Calculated properties

rhombohedral La2AgAl3 [R-3m, #166]
functional: r2SCAN
ΔEf: -0.48 eV/atom